First-principles data

| formula | space group | theory | result |
|---|---|---|---|
| B₂BeIr₅Mg₂ | P4/mbm | r2SCAN | ⟨V_Bader⟩(Mg) 4.9 Å^3; ⟨V_Bader⟩(Ir) 19.5 Å^3; ⟨V_Bader⟩(Be) 2.1 Å^3; ⟨V_Bader⟩(B) 6.3 Å^3 |
| BCl₂₀Cs₃Zr₇ | R3̄c | r2SCAN+rVV10 | ⟨V_Bader⟩(Cs) 35.6 Å^3; ⟨V_Bader⟩(Zr) 13.3 Å^3; ⟨V_Bader⟩(B) 16.3 Å^3; ⟨V_Bader⟩(Cl) 29.3 Å^3 |
| HfPtRh₂ | P4/mmm | r2SCAN | ⟨V_Bader⟩(Hf) 11.5 Å^3; ⟨V_Bader⟩(Rh) 15.8 Å^3; ⟨V_Bader⟩(Pt) 18.2 Å^3 |
| Ca2MgPt2Sn3 | Cm | r2SCAN | ⟨V_Bader⟩(Ca) 14.4 Å^3; ⟨V_Bader⟩(Mg) 7.4 Å^3; ⟨V_Bader⟩(Pt) 30.9 Å^3; ⟨V_Bader⟩(Sn) 27.3 Å^3 |